Simulation summary

Ba₄MnSb₃O₁₂ in No. 229 by r2SCAN+U (remark: may be too low, without LO-TO splitting) → maximum phonon wavenumber 630 cm^-1
LuBi2O4I in P4/mmm, holes by r2SCAN + spin-orbit coupling → maximum power factor per unit relaxation time (PF/τ) at 300 K 18 ×10¹⁰ W/(m K² s), maximum power factor per unit relaxation time (PF/τ) at 600 K 34 ×10¹⁰ W/(m K² s), maximum power factor per unit relaxation time (PF/τ) at 900 K 50 ×10¹⁰ W/(m K² s)
Pr₃Sb₅O₁₂ in No. 217 by DFT (r2SCAN) → frequency of the most intense IR-active phonon 425 cm^-1, absolute infrared intensity of the most intense band 6299 km/mol, sum of infrared (IR) band intensities 18142 km/mol, highest polar longitudinal optical phonon frequency 692 cm^-1
ScP₂S₆ in No. 146, at 300 K by r2SCAN+rVV10 (remark: metallic, and in good metals electrons carry most of the heat; the lattice part leaves out scattering by electrons, so may be too high) → lattice thermal conductivity 3.0 W/(m K), κ_lat without phonon-isotope scattering 3.0 W/(m K), κ_L at 100 nm grain size 2.1 W/(m K), thermal diffusivity α (lattice only) 1.9 mm²/s, isochoric volumetric heat capacity 1.57 MJ/(m³ K), mode-heat-capacity-weighted average anharmonic linewidth as a percentage of frequency 1.8